First-principles data

We ran PBEsol on Fe2 Li1 Na1 Sb2 (space group P4mm, #99) (in the NaLiFe2As2 lattice) and found that its electronic DOS in a window of about ±0.2 eV centered on the Fermi energy is 0.781 states/eV per atom and its maximum site-projected spin moment is 1.304 Bohr magnetons.

When a freestanding sheet of Br3 F1 Mg2 is calculated with r²SCAN, the hole conductivity effective mass (directional harmonic mean) is 0.656 m_0.

We ran PET-OMAD-S (machine-learned potential) on CdZn3S3Te (space group P3m1) (remark: without LO-TO splitting) and found that its highest optical phonon frequency at Γ is 331 cm^-1.

When Mo3 S6 Se2 W1 (space group Pm, #6) (+0.5% uniaxial deformation along [010]) is calculated with PET-OMat-S+D3(BJ) (machine-learned potential), the energy difference ΔE with respect to the unstrained lattice is 0.276 meV/atom and the σ (uniaxial, tension positive) is 0.944 GPa.

When Hf3P2S3 (space group P-62m) (-0.5% biaxial strain in the (0001) plane) is calculated with PBE, the out-of-plane strain ε⊥ for the (0001) orientation is 0.255 %.

We ran r²SCAN on Ba1 O6 Sr1 Zr2 (space group P4/mmm, #123) and found that its calculated band gap Eg is 3.81 eV.

We ran r²SCAN on Co7 Ge3 Si3 Ti4 (space group R3m, #160) and found that its average volume per atom is 12.5 Å^3/atom.

We ran PBE on O6 Sn2 Ta1 Ti1 (space group P4/mmm, #123) and found that its formation energy is -2.08 eV/atom.